Computed values

When a single Ar atom on a pristine freestanding hexagonal SiO₂ bilayer (activated complex for permeation) is calculated with r²SCAN+rVV10, the highest harmonic wavenumber of the guest with the sheet frozen is 246 cm^-1 and the ω_harm of the guest (2nd highest mode, fixed sheet) is 244 cm^-1.
When one Cl atom on free-standing pristine hexagonal bilayer SiO2 (at the transition state for passing through) is calculated with r²SCAN+rVV10 (remark: within the noise), the harmonic wavenumber of the guest with the sheet held still (3rd highest mode, negative if imaginary) is -95 cm-1.
When a single H₂O molecule on pristine unsupported hexagonal BL SiO₂ (activated complex for permeation) is calculated with r²SCAN+rVV10, the highest harmonic wavenumber of the guest with the sheet frozen is 3860 cm^-1, the ω_harm of the guest (2nd highest mode, fixed sheet) is 3783 cm^-1, the guest harmonic frequency ω (mode 3 in descending order, sheet held stationary) is 1602 cm^-1, the 4th highest harmonic frequency from the guest-only partial Hessian is 474 cm^-1, the 5th highest harmonic frequency from the guest-only partial Hessian is 426 cm^-1 and the 6th highest harmonic frequency from the guest-only partial Hessian is 412 cm^-1.
We ran r²SCAN+rVV10 on an individual S atom on a suspended single-layer h-BN membrane with an isolated nitrogen monovacancy (saddle-point configuration for permeation, upper denotes one of the optimized defect's two different faces) and found that its highest harmonic wavenumber of the guest with the sheet frozen is 650 cm^-1, its ω_harm of the guest (2nd highest mode, fixed sheet) is 622 cm^-1 and its harmonic wavenumber of the guest with the sheet held still (3rd highest mode, negative if imaginary) is -167 cm-1.
We ran r²SCAN+rVV10 on a single HF molecule on freestanding graphene with a pore formed by removing two fused rings (ten carbons) and capping each of the 8 edge atoms with one H (activated complex for permeation) (remark: within the noise) and found that its 4th highest harmonic frequency from the guest-only partial Hessian is 91 cm^-1 and its harmonic wavenumber of the guest with the sheet held still (5th highest mode, negative if imaginary) is -58 cm-1.
We ran r²SCAN+rVV10 on one neon atom on suspended defect-free graphene (activated complex for permeation) (remark: bonds of the sheet break open) and found that its highest harmonic wavenumber of the guest with the sheet frozen is 672 cm^-1, its ω_harm of the guest (2nd highest mode, fixed sheet) is 325 cm^-1 and its imaginary frequency along the reaction coordinate with the sheet fixed is 323 cm^-1.
When one NO molecule on free-standing monolayer h-BN with a triangular nine-atom hole (six B and three N) whose 9 rim atoms each carry one H (activated complex for permeation) is calculated with r²SCAN+rVV10 (remark: within the noise), the guest harmonic frequency ω (mode 3 in descending order, sheet held stationary) is 90 cm^-1, the 4th highest harmonic frequency from the guest-only partial Hessian is 29 cm^-1 and the harmonic wavenumber of the guest with the sheet held still (5th highest mode, negative if imaginary) is -54 cm-1.
When one P atom on free-standing monolayer h-BN with a single N vacancy (the relaxed defect's two sides differ, and one is called the upper, where it lands from above) is calculated with r²SCAN+rVV10, the highest harmonic wavenumber of the guest with the sheet frozen is 470 cm^-1, the ω_harm of the guest (2nd highest mode, fixed sheet) is 470 cm^-1 and the guest harmonic frequency ω (mode 3 in descending order, sheet held stationary) is 363 cm^-1.
When one He atom on free-standing graphene with a six-atom hole (one ring) (at the transition state for passing through) is calculated with r²SCAN+rVV10, the highest harmonic wavenumber of the guest with the sheet frozen is 186 cm^-1, the ω_harm of the guest (2nd highest mode, fixed sheet) is 150 cm^-1 and the imaginary frequency along the reaction coordinate with the sheet fixed is 127 cm^-1.
When one Cl atom on ML h-BN (freestanding, no defects) (activated complex for permeation) is calculated with r²SCAN+rVV10 (remark: bonds of the sheet break open), the highest harmonic wavenumber of the guest with the sheet frozen is 488 cm^-1 and the ω_harm of the guest (2nd highest mode, fixed sheet) is 225 cm^-1.
When one F atom + pristine 1L-WS₂ (1H phase, no substrate) (at its landing site) is calculated with r²SCAN+rVV10, the highest harmonic wavenumber of the guest with the sheet frozen is 278 cm^-1.
When one Ne atom + pristine 1L-TaS₂ (1H phase, no substrate) (activated complex for permeation) is calculated with rev-vdW-DF2, the highest harmonic wavenumber of the guest with the sheet frozen is 446 cm^-1, the ω_harm of the guest (2nd highest mode, fixed sheet) is 445 cm^-1 and the real wavenumber along the path with the sheet held still is 139 cm-1.